Calculated properties

r2SCAN meta-GGA gives Ba2 Ca1 I12 Rb6 [R-3, #148] an average volume per atom of 48.0 Å3/atom.
r2SCAN meta-GGA gives the Co2 Si1 Zn1(20-21) surface [P-6m2, #187] a surface energy per unit area of 1.70 J/m2.
diffusion Monte Carlo on cohesion (with LDA's fixed nodes, against r2SCAN) gives Cs4SiBr3 [I-43m] a ΔE_coh (DMC − DFT) of 0.14 eV per atom.
the RPA on formation and cohesion (on r2SCAN's orbitals) gives half-Heusler HfIrAs [F-43m, #216] (remark: from grey As) a RPA energy of formation ΔEf of -0.91 eV per atom.
HSE06 hybrid DFT gives Cu1 Fe1 O5 V1 [Pnma, #62] a calculated smallest valence-to-conduction band separation at the same k-point of 3.20 eV.
r2SCAN meta-GGA predicts that Ge1 Y7 [P63/mmc, #194] (remark: the magnetic order is undecided) has a maximum local magnetic moment of 0.37 μ_B, a magnetisation μ0M of 0.06 T, an abs(P(EF)) of 0.00 % and an energy gain of the FM state over the most stable alternative spin configuration of -1 meV per magnetic atom.
HSE06 hybrid DFT gives Ag1 K2 S4 V1 [Fddd, #70] an E_form of -1.05 eV per atom.
r2SCAN+U predicts that Cu1 Mn2 O5 Sr1 [P212121, #19] has a maximum local magnetic moment of 3.21 μ_B, a magnetisation μ0M of 0.00 T and an energy gain of the FM state over the most stable alternative spin configuration of -30 meV per magnetic atom.
r2SCAN meta-GGA gives Ca5Fe6O14 [Cmc21] a modulus of elasticity in shear of 32 GPa and a Young's modulus E of 86 GPa.
r2SCAN+rVV10 predicts that Bi3 Nb1 O3 [P21, #4] (NSP calculation) has an E_form of -1.54 eV per atom.
DFT (PBEsol) gives Fe1 H2 Mn1 [P4/mmm, #123] an E_form of -0.09 eV per atom.
r2SCAN meta-GGA gives VCu2Zn [P4/nmm] a density ρ of 8.04 g/cm^3, an energy above the convex hull of competing phases of 21 meV atom⁻¹, an energy of cohesion of 3.53 eV per atom and a total density of states (TDOS) at EF of 0.42 per eV per atom.
r2SCAN meta-GGA predicts that the Ge1 Li3 S2(01-12) surface [R-3m, #166] has a surface energy per unit area of 0.52 J/m2.
r2SCAN+rVV10 gives Ge1 Hf1 In2 Te6 [C2, #5] a net magnetic moment μ of 0.00 μB per atom.
r2SCAN meta-GGA gives MoMn4C2 [P21] an E_form of -0.04 eV per atom.
r2SCAN meta-GGA predicts that Cu2 Rh1 Sc1 [P3, #143] has an E_form of -0.50 eV per atom.
r2SCAN meta-GGA predicts that Cs1 H4 Li1 Mg1 [P4/nmm, #129] has a density ρ of 2.67 g/cm^3, an energy above the convex hull of competing phases of 114 meV atom⁻¹ and an energy of cohesion of 2.16 eV per atom.
r2SCAN+DMFT at 600 K with a fixed double counting gives Ac1 Fe2 Ge2 [C2/m, #12] a spectral weight on magnetic ions normalised to the total at the poorer edge of the DMFT energy gap, assigned 0 if there is no gap or a broad band sets it of 0.00 %.
r2SCAN+D4 predicts that Sb2Po2S [R-3m] has a bulk elastic modulus of 32 GPa.
r2SCAN meta-GGA predicts that Ag3 H1 O8 Se2 [Cc, #9] has an average volume per atom of 13.4 Å3/atom.
r2SCAN+rVV10 predicts that BiSc3O6 [P21/c] has an average volume per atom of 12.6 Å3/atom.
HSE06 hybrid DFT gives Cd1 Ge2 Mg1 P4 [Pc, #7] an E_form of -0.27 eV per atom.
r2SCAN+U predicts that Cu1 O6 V2 Zn1 [C2/c, #15] has an average volume per atom of 12.1 Å3/atom.
r2SCAN+U+rVV10 gives Rb7Mn2I11 [C2/c] (remark: the magnetic order is undecided) a maximum local magnetic moment of 4.65 μ_B, a magnetisation μ0M of 0.00 T and an energy gain of the FM state over the most stable alternative spin configuration of 0.0 meV per magnetic atom.
r2SCAN meta-GGA predicts that Co1 Y1 [R-3m, #166] has a density ρ of 5.36 g/cm^3, an energy above the convex hull of competing phases of -20 meV atom⁻¹, an energy of cohesion of 4.54 eV per atom and a total density of states (TDOS) at EF of 0.58 per eV per atom.
r2SCAN meta-GGA gives K11 O16 P4 Rb3 Se3 [P1, #1] an average volume per atom of 18.8 Å3/atom.
r2SCAN meta-GGA predicts that H11 N30 Re1 Si18 [P1, #1] has a calculated smallest valence-to-conduction band separation at the same k-point of 1.14 eV.
r2SCAN meta-GGA gives Ca1 Cl6 Zn2 [P-31m, #162] an E_form of -1.79 eV per atom.
r2SCAN+rVV10 gives O7 Ta2 W1 [Immm, #71] a net magnetic moment μ of 0.02 μB per atom.
r2SCAN meta-GGA predicts that the Fe4 Nb4 P4 Ta1(121) surface [I4/m, #87] has a surface energy per unit area of 2.09 J/m2.
r2SCAN+U+rVV10 predicts that Ag1 Cl6 Fe1 Rb2 [I4/m, #87] has an average volume per atom of 25.5 Å3/atom.
r2SCAN+U gives Mo2O5 [C2/m] a density ρ of 3.67 g/cm^3 and an energy above the convex hull of competing phases of 55 meV atom⁻¹.